Simulation summary

[HISS] C₂₂H₁₉NOSe [P1], pressure: 3 GPa: computed minimum vertical band gap = 3.393 eV